Computed values

Calculations on a neutral silicon vacancy in hexagonal lutetium disilicide (36-atom cell) with PBE+D3 yield a density of electronic states g(E) within roughly 0.4 eV on either side of the Fermi level of 0.448 states/eV per atom.
With PBEsol, we obtain for orthorhombic Ta2NbGe6 (C222) a density of electronic states g(E) within roughly 0.4 eV on either side of the Fermi level of 0.336 states/eV per atom.